Calculated properties

Q: What does r²SCAN+rVV10 give for Rb2SiTe2Se (space group C2/m)?
A: The mean atomic volume is 37.9 Å^3/atom.

Task: estimate the r²SCAN+rVV10 result for Ga2AgTe3I (space group Cm).
Answer: mean atomic volume 32.5 Å^3/atom